Computed values

Within DFT-PBEsol, S-doped Σ3 (112)[1-10] symmetric tilt grain boundary in bcc Mo (one impurity atom per 0.73 nm²) (remark: the same calculation in r2SCAN missed its lab check) is found to have a segregation energy at the preferred site with respect to the substitutional position in bulk Mo (negative = exothermic) of -0.53 eV.